Q: What does HSE06 give for a Ga dangling bond (backed by three N) with Si in place of the Ga near the interface of SiO2 on GaN(1-100) (in the GaN, 0.6 Å away from interface 1) (remark: one site in one model; this method missed its lab check)?
A: The Fermi level position above the GaN VBM where the stable charge state changes between +2 and +1 is 1.55 eV and the Fermi level position above the GaN VBM where the stable charge state changes between +1 and 0 is 2.77 eV.